DFT results

Compound	Symmetry	Method	Result
barium lanthanum aluminum oxide (Ba₃LaAl₂O₈)	P2/c, monoclinic	DFT-r2SCAN	occupation n_5p per Ba atom 5.9; DOS-weighted average of E − E_VBM over occupied Ba 5p states -10.60 eV; occupation n_5d per La atom 1.3; DOS-weighted average of E − E_VBM over occupied La 5d states -2.04 eV; occupation n_4f per La atom 0.3; DOS-weighted average of E − E_VBM over occupied La 4f states -1.04 eV
Ca₂FeSn₂ intermetallic	C2/m, monoclinic	DFT-r2SCAN	occupation n_3d per Fe atom 6.7; Fe 3d-band center vs. EF (occupied states) -2.75 eV; occupation n_5s per Sn atom 1.6; Sn 5s-band center vs. EF (occupied states) -7.35 eV; occupation n_5p per Sn atom 3.7; Sn 5p-band center vs. EF (occupied states) -2.05 eV
La2Au3Zn4Ga	P-4m2	DFT-r2SCAN	occupation n_3d per Zn atom 10; Zn 3d-band center vs. EF (occupied states) -7.46 eV; occupation n_4s per Ga atom 1.5; Ga 4s-band center vs. EF (occupied states) -6.24 eV; occupation n_4p per Ga atom 2.9; Ga 4p-band center vs. EF (occupied states) -2.69 eV
As1 Mo1 O5	P4/n, tetragonal	r²SCAN+U+rVV10	occupation n_4d per Mo atom 3.5; DOS-weighted average of E − E_VBM over occupied Mo 4d states -4.64 eV; occupation n_4s per As atom 0.5; DOS-weighted average of E − E_VBM over occupied As 4s states -9.99 eV; occupation n_4p per As atom 1.1; DOS-weighted average of E − E_VBM over occupied As 4p states -6.17 eV